DFT results

Be2SnGeP4 (110) surface (I-4, tetragonal), top layer P, then BeSn, from the bulk band edges / DFT-r2SCAN / ionization potential: 5.34 eV